According to GGA-PBEsol, cubic magnesium zinc oxide (Mg3ZnO4) (space group Pm-3m) has a calculated smallest direct gap of 3.135 eV.
At the HSE level, ZrPCl (space group P-4m2) (at 2 GPa) shows a calculated smallest direct gap of 1.600 eV.